Simulation summary

| formula | space group | theory | result | experimental value |
|---|---|---|---|---|
| ZnIn2As2Br2 | Pmn21 | DFT (r2SCAN) | mass per unit volume 4.67 g/cm³; energy above the convex hull of competing phases 96 meV/atom; atomization energy per atom 2.67 eV per atom | - |
| rhombohedral WO3 | R-3c, #167 | DFT (r2SCAN) | mass per unit volume 7.37 g/cm³; energy above the convex hull of competing phases 40 meV/atom; atomization energy per atom 6.40 eV per atom | WO3 (P21/c): density = 7.16 g/cm³ (specific gravity), cohesive energy = 6.3217 eV per atom (standard enthalpy of atomisation at 298 K) |
| zircon-type ScPO4 | I41/amd | r²SCAN+rVV10 | mass per unit volume 3.72 g/cm³; energy above the convex hull of competing phases -175 meV/atom; atomization energy per atom 6.42 eV per atom | density = 3.7 g/cm³ (tetragonal) |
| monoclinic YBiSb2O8 | P2/c, #13 | DFT (r2SCAN) | mass per unit volume 7.13 g/cm³; energy above the convex hull of competing phases 58 meV/atom; atomization energy per atom 4.87 eV per atom | - |
| tetragonal Tl2MgF4 | I4/mmm, #139 | rev-vdW-DF2 | mass per unit volume 7.28 g/cm³; energy above the convex hull of competing phases -7 meV/atom | - |
| hexagonal NaC6 | P6/mmm, #191 | r²SCAN+rVV10 | mass per unit volume 2.20 g/cm³; energy above the convex hull of competing phases 18 meV/atom; atomization energy per atom 6.75 eV per atom; density of states at the Fermi level 0.22 per eV per atom | - |
| SnSiO4 | Cmcm | DFT (r2SCAN) | mass per unit volume 4.96 g/cm³; energy above the convex hull of competing phases 118 meV/atom; atomization energy per atom 5.54 eV per atom | - |
| tetragonal TmCuAsO | P4/nmm, #129 | DFT (r2SCAN) | mass per unit volume 8.50 g/cm³; energy above the convex hull of competing phases 30 meV/atom; density of states at the Fermi level 0.35 per eV per atom | - |